formula & case & functional & remark & result \\
\hline
Si(110), with one H on each top Si atom & etch step (*Si)(*SiH)Si(OH)2 + H2O(g) + NH3(g) → (*Si)Si(OH)3 + *SiH2 + NH3(g) (H2O breaking the Si-Si chain bond, with NH3 as the proton's relay; once the site has reacted with 1 H2O), 1.25 nm² cell & rev-vdW-DF2//r2SCAN+rVV10 & r2SCAN+rVV10 missed its lab check on barriers; a higher saddle may lie on the way; other bonds change too; the saddle covers only a later part of the step & energy barrier measured from an intermediate state 1.54 eV; E(TS) − E(separated reactants) 0.43 eV \\
a-Si3N4 surface model with 4.3 NH2 sites and 4.3 NH sites per nm² & etch step (*N)SiF3 + HF(g) + H2O(g) → *NH + H2O(g) + SiF4(g) (HF breaking the last Si-N back bond, with H2O as the proton's relay; once the site has reacted with 2 HF), at the Si that starts bonded to F at 1.58, F at 1.58, F at 1.58 and N at 1.67 Å, whose 1.67 Å bond breaks, 1.16 nm² cell & HSE06-D3(BJ)//r2SCAN+rVV10 & r2SCAN+rVV10 missed its lab check on barriers; a proton is already shared or passed in the adsorbed state; its edge-sharing tetrahedra may be unusually reactive; one patch of a glass that a learned potential made; one site of one small amorphous model; the surface is metastable, as it has a lower form & forward barrier from the adsorbed state 1.51 eV \\
α-cristobalite SiO2(101) at a hydroxyl coverage of 4.9 nm⁻² (one OH per silanol Si) & reaction O-Nb(OEt)4* + H2O → O-Nb(OH)(OEt)3* + EtOH (co-reactant's ligand exchange; following O-H* + Nb(OEt)5 → O-Nb(OEt)4* + EtOH; the grafted Nb is bonded to one O and one OH of the surface), 1.63 nm² cell & HSE06-D3(BJ)//r2SCAN+rVV10 & r2SCAN+rVV10 missed its lab check on barriers & forward barrier from the adsorbed state 0.26 eV; ΔE‡ relative to separated reactants -0.54 eV; activation barrier for the reverse reaction, starting from the adsorbed products 0.23 eV \\
amorphous HfO2 surface with an OH density of 6.7 nm⁻² & etch step *Hf + *OH + HF(g) + NH3(g) → *Hf-F + H2O(g) + NH3(g) (HF turning OH into H2O, with NH3 as the proton's relay), 1.19 nm² cell & HSE06-D3(BJ)//r2SCAN+rVV10 & not checked against measurements; a higher saddle may lie on the way; one patch of a glass that a learned potential made; the saddle covers only a later part of the step & ETS − EIS 0.03 eV; energy of the transition state relative to the isolated reactants -1.51 eV \\
(10-10) face of GaN with one F adsorbed on each topmost Ga site and one H on each topmost N site & etch step *NH + HI(g) → I (on 1 Ga) + *NH-H (HI splitting its H-I bond), 0.99 nm² cell & r2SCAN+rVV10 & not checked against measurements & forward barrier from the adsorbed state 1.97 eV; E(TS) − E(separated reactants) 1.49 eV; reverse activation energy 0.63 eV; largest energy rise from any state to a later one on the reaction profile (overall barrier) 1.97 eV \\
2×1-reconstructed Ge(001), otherwise H-terminated & reaction F* + H* → HF(g) (recombinative desorption) at the two atoms of one dimer (Ge-F and Ge-H), 2.56 nm² cell & HSE06-D3(BJ)//r2SCAN+rVV10 & r2SCAN+rVV10 missed its lab check on barriers & forward reaction barrier, Ea,fwd 1.82 eV; Ea,rev (from adsorbed products) 0.46 eV \\